Simulation summary

Rb2In2PbSn in P4mm by HSE06 (remark: doubtful) -> density of states within about 0.4 eV of the Fermi level 0.211 states/eV per atom
HfCu2BaS4 in I222, +1.2% uniaxial strain along [100] by PET-OMat-S (machine-learned potential) -> volume 24.6 Å³/atom
Mn2Sr2OTe2F2 in I4/mmm by r2SCAN+rVV10 -> largest spin moment on one atom 4.130 μB
ordered Zr0.5Ti0.5O2Br2 in C2 by PBEsol+DMFT -> largest lasting moment of a d shell in the paramagnet 0.000 μB, largest instantaneous moment of a d shell 1.265 μB
In3GaN3Sb in Pm by r2SCAN+SOC -> calculated band gap 0.00 eV
LaRhP in I41md by vdW-DF-cx -> volume 20.3 Å³/atom
PbPd2Mn in Fm-3m, -1.2% biaxial strain in the (001) plane by TM -> density of states within about 0.2 eV of the Fermi level 0.459 states/eV per atom, mean Fermi velocity 6.661 10⁵ m/s, spin polarisation near the Fermi level -9.03 %, largest spin moment on one atom 3.992 μB, energy relative to the unstrained cell 0.143 meV/atom, mean in-plane stress, positive in tension -0.212 GPa
MgInGaO4 in R3m, -1% biaxial strain in the (0001) plane by PBEsol -> energy relative to the unstrained cell 2.322 meV/atom, mean in-plane stress, positive in tension -2.855 GPa
Ca4SbCl5 in Immm by BLYP -> hole mass (harmonic mean over directions) 0.597 m_e
InLaSi2 in P-3m1 by PBEsol -> elastic constant C33 103.0 GPa, elastic constant C44 37.32 GPa, Poisson's ratio (Hill average) 0.295, longitudinal speed of sound in a polycrystal 4.587 km/s, transverse speed of sound in a polycrystal 2.473 km/s, elastic Debye temperature 289.5 K
stannite ZnCu2GeS4 in I-42m by LDA -> lowest optical phonon at the zone centre (negative if imaginary) 84.01 cm⁻¹
Al2Ga2N3Sb in Cm by PBEsol -> volume 15.2 Å³/atom
TlKSeS in Ima2 by MS-B86bl -> hole mass (harmonic mean over directions) 1.143 m_e, energy of mixing from KTlSe2 and KTlS2 in the I4/mcm structure 4.489 meV/atom
V2Ga in I4/mmm by PBEsol+DMFT -> largest lasting moment of a d shell in the paramagnet 0.291 μB, largest instantaneous moment of a d shell 1.905 μB, mass enhancement of the quasiparticles 1.351
BaYbB2O6 in R-3 by PBEsol -> shear modulus (Hill average) 27.84 GPa, Young's modulus (Hill average) 74.62 GPa, elastic constant C11 156.6 GPa, elastic constant C12 66.08 GPa, elastic constant C13 61.10 GPa, elastic constant C33 73.04 GPa
CaO2 in Cmcm by MGGAC -> calculated smallest direct gap 3.819 eV